gaseous Zr(C12H17)(C7H7) (C12H17 has SMILES C=C[CH-]C1=CCC2CC1C2(C)C, C7H7 has SMILES C1=CC=C[CH-]C=C1), from the crystal with space group P212121, 4 formula units per primitive cell, an ordered model of a disordered crystal by r²SCAN on an unrelaxed geometry taken from a crystal => energy of the S = 1 state relative to the S = 0 state 186 kJ/mol
gaseous Ni(C13H15)2 (C13H15 has SMILES CC(C)(C)[c-]1ccc2ccccc21), from the crystal with space group P-1, 2 formula units per primitive cell by r²SCAN on an unrelaxed geometry taken from a crystal => energy of the S = 1 state relative to the S = 0 state 84 kJ/mol
gaseous Pt(C8H5F3NO)2 (C8H5F3NO has SMILES [O-]C(=Cc1ccccn1)C(F)(F)F), from the crystal with space group P-1, 2 formula units per primitive cell by r²SCAN on an unrelaxed geometry taken from a crystal => energy of the S = 1 state relative to the S = 0 state 220 kJ/mol
gaseous Mo(C6H6)2, from the crystal with space group Pa-3, 4 formula units per primitive cell, hypothetical packing copied from the Cr analogue by r²SCAN on an unrelaxed geometry taken from a crystal => energy of the S = 1 state relative to the S = 0 state 164 kJ/mol
gaseous Mo(iPr-amd)(C5Me5)(CO)2, from the crystal with space group Pnma, 4 formula units per primitive cell by r²SCAN on an unrelaxed geometry taken from a crystal => energy of the S = 1 state relative to the S = 0 state 183 kJ/mol
gaseous Ti(C9H13)(C5H5)Cl2 (C9H13 has SMILES CCCCc1ccc[cH-]1), from the crystal with space group Pna21, 4 formula units per primitive cell, hypothetical packing copied from the Zr analogue by r²SCAN on an unrelaxed geometry taken from a crystal => energy of the S = 1 state relative to the S = 0 state 196 kJ/mol
gaseous Mo(C5H4tBu)2O, from the crystal with space group C2/c, 2 formula units per primitive cell by r²SCAN on an unrelaxed geometry taken from a crystal => energy of the S = 1 state relative to the S = 0 state 125 kJ/mol
gaseous Ni(C12H28NP2Se)2 (C12H28NP2Se has SMILES CC(C)P(N=P([Se-])(C(C)C)C(C)C)C(C)C), from the crystal with space group P21/c, 2 formula units per primitive cell by r²SCAN on an unrelaxed geometry taken from a crystal => energy of the S = 1 state relative to the S = 0 state 129 kJ/mol
gaseous Ti(C14H24N)(C7H7) (C14H24N has SMILES Cc1c(C(C)(C)C)[n-]c(C(C)(C)C)c1C, C7H7 has SMILES C1=CC=C[CH-]C=C1), from the crystal with space group P212121, 4 formula units per primitive cell, hypothetical packing copied from the Zr analogue by r²SCAN on geometries relaxed in each spin => energy of the S = 1 state relative to the S = 0 state 104 kJ/mol
gaseous Ni(C10H20N3S2)2 (C10H20N3S2 has SMILES CCN(CC)C(=S)N=C([S-])N(CC)CC), from the crystal with space group P-1, 2 formula units per primitive cell by r²SCAN on an unrelaxed geometry taken from a crystal => energy of the S = 1 state relative to the S = 0 state 123 kJ/mol